* cubic diamond (carbon), W_C, charge 0, spin 1, about Td symmetry, nucleus: C with 4 C at 1.53 to 1.55 Å, 4.38 Å from the atom with the most spin, mean of 12 alike: HSE06 hybrid DFT smallest-magnitude principal component of the carbon-13 HFC tensor 0.70 MHz, intermediate-magnitude principal value of the ¹³C hyperfine tensor 0.72 MHz, A(¹³C) principal value (largest in magnitude) 1.38 MHz, core spin-polarisation contribution to the ¹³C Fermi contact term 0.02 MHz